Relaxed structures from a DFT study of the reaction BH3(g) → BH2* + H* (dissociative adsorption) at the two atoms of one dimer (bare Si and bare Si) on clean Si(001)-2×1, with one As atom just under the site

They can include metastable forms and reference structures, such as a clean host or a free molecule. Learned potentials proposed many of the starting structures, and made any amorphous part.

A slab (AsBH35Si111, net moment 1 μB), relaxed in r2SCAN+rVV10 with the first 64 atoms held:
148
Lattice="15.3748 0 0 0 15.3748 0 0 0 25" pbc="T T F"
H 1.922 0.789 6
H 5.766 0.789 6
H 9.609 0.789 6
H 13.453 0.789 6
H 1.922 3.055 6
H 5.766 3.055 6
H 9.609 3.055 6
H 13.453 3.055 6
H 1.922 4.633 6
H 5.766 4.633 6
H 9.609 4.633 6
H 13.453 4.633 6
H 1.922 6.899 6
H 5.766 6.899 6
H 9.609 6.899 6
H 13.453 6.899 6
H 1.922 8.476 6
H 5.766 8.476 6
H 9.609 8.476 6
H 13.453 8.476 6
H 1.922 10.742 6
H 5.766 10.742 6
H 9.609 10.742 6
H 13.453 10.742 6
H 1.922 12.32 6
H 5.766 12.32 6
H 9.609 12.32 6
H 13.453 12.32 6
H 1.922 14.586 6
H 5.766 14.586 6
H 9.609 14.586 6
H 13.453 14.586 6
Si 1.922 1.922 6.968
Si 5.766 1.922 6.968
Si 9.609 1.922 6.968
Si 13.453 1.922 6.968
Si 1.922 5.766 6.968
Si 5.766 5.766 6.968
Si 9.609 5.766 6.968
Si 13.453 5.766 6.968
Si 1.922 9.609 6.968
Si 5.766 9.609 6.968
Si 9.609 9.609 6.968
Si 13.453 9.609 6.968
Si 1.922 13.453 6.968
Si 5.766 13.453 6.968
Si 9.609 13.453 6.968
Si 13.453 13.453 6.968
Si 0 1.922 8.327
Si 3.844 1.922 8.327
Si 7.687 1.922 8.327
Si 11.531 1.922 8.327
Si 0 5.766 8.327
Si 3.844 5.766 8.327
Si 7.687 5.766 8.327
Si 11.531 5.766 8.327
Si 0 9.609 8.327
Si 3.844 9.609 8.327
Si 7.687 9.609 8.327
Si 11.531 9.609 8.327
Si 0 13.453 8.327
Si 3.844 13.453 8.327
Si 7.687 13.453 8.327
Si 11.531 13.453 8.327
Si 3.88 0 9.695
Si 7.657 -0.001 9.698
Si 11.564 0 9.684
Si 15.325 0 9.678
Si 3.891 3.844 9.673
Si 7.656 3.843 9.673
Si 11.578 3.841 9.689
Si 15.344 3.843 9.691
Si 3.868 7.689 9.689
Si 7.647 7.689 9.686
Si 11.558 7.685 9.683
Si 15.322 7.686 9.678
Si 3.89 11.532 9.674
Si 7.648 11.532 9.673
Si 11.574 11.533 9.685
Si 15.343 11.532 9.69
Si 1.902 0.001 10.941
Si 1.944 3.84 10.941
Si 9.607 3.811 10.938
Si 1.899 7.687 10.943
Si 1.941 11.532 10.94
Si 9.604 11.539 10.929
Si 9.62 0.003 10.968
Si 9.601 7.69 10.959
Si 13.446 0.003 11.133
Si 5.776 3.823 11.119
Si 5.76 7.714 11.141
Si 13.439 7.682 11.132
Si 5.769 11.542 11.123
Si 13.458 11.537 11.149
Si 5.768 0.004 11.157
Si 13.463 3.833 11.153
Si 9.669 5.736 12.228
Si 1.927 1.921 12.272
Si 9.63 1.916 12.302
Si 1.932 5.762 12.265
Si 1.92 9.611 12.268
Si 9.589 9.632 12.251
Si 9.601 13.442 12.277
Si 1.922 13.453 12.268
Si 5.723 5.763 12.493
Si 13.456 5.764 12.545
Si 13.458 9.604 12.539
Si 5.784 1.929 12.564
Si 13.444 1.909 12.564
Si 5.761 9.639 12.551
Si 5.771 13.446 12.554
Si 13.449 13.464 12.551
Si 0.106 1.81 13.802
Si 11.418 1.863 13.816
Si 3.747 2.037 13.802
Si 7.808 2.054 13.82
As 7.822 5.645 13.751
Si 3.742 5.657 13.819
Si 11.419 5.727 13.789
Si 0.113 5.868 13.8
Si 0.105 9.499 13.803
Si 11.417 9.589 13.766
Si 3.735 9.732 13.804
Si 7.802 9.76 13.775
Si 3.739 13.345 13.798
Si 7.794 13.349 13.814
Si 0.104 13.566 13.8
Si 11.424 13.57 13.81
Si 2.868 0.005 14.535
Si 8.676 0.017 14.527
Si 0.992 3.837 14.538
Si 2.862 7.698 14.534
Si 0.98 11.534 14.535
Si 10.501 11.576 14.555
Si 8.511 7.723 14.693
Si 10.691 3.807 14.9
Si 10.836 7.666 14.978
Si 10.891 0.017 15.219
Si 0.645 0.001 15.257
Si 3.217 3.84 15.273
Si 0.638 7.683 15.258
Si 3.203 11.54 15.264
Si 8.285 11.538 15.292
Si 8.313 3.827 15.378
H 8.278 7.587 16.275
B 9.662 7.609 16.643
H 9.675 6.536 17.174
H 9.605 8.614 17.289
